Calculated properties

rev-vdW-DF2 predicts that PdTeO3 [P21/m] (+2% biaxial strain in the (001) plane, other dimensions held) has a median energy of the optical transitions of 4.340 eV, an energy relative to the unstrained cell of 2.635 meV/atom and a mean in-plane stress, positive in tension of 1.635 GPa.
DFT-HSE06 predicts that Ca3Ga3Si2SbO14 [P321] (-1.5% isotropic strain within the (0001) plane) (remark: doubtful) has a hole mass (harmonic mean over directions) of 7.519 m_e.
HSEsol predicts that intermetallic Fe2Ir3 [C2/m] (parallel spins) has a calculated band gap of 0.00 eV.
r²SCAN+D3(BJ) predicts that CBr4N2S3 [Pna21] (at 2 GPa) has a lattice constant a of 7.324 Å, a lattice constant b of 12.18 Å, a lattice constant c of 9.530 Å, a density of 3.562 g/cm³, a mean distance to the nearest neighbour of 1.886 Å and a shortest distance from Br to its first shell of neighbours of 2.216 Å.
DFT-HSE06 gives YScTi2V2Ir4 [C222] a calculated band gap of 0.00 eV.
r²SCAN+D3(BJ) gives Hf4SnS9Se [P3m1] (at a pressure of 2 GPa) an electron effective mass of 0.55 m_e.
DFT-PBEsol predicts that In3Al2N2Sb3 [R3m] has a formation energy of 0.12 eV/atom.
DFT-r2SCAN predicts that ordered BaFeRhAs1.5P0.5 [C2] (at a pressure of 4.5 GPa) has a density of states within about 0.2 eV of the Fermi level of 0.444 states/eV per atom.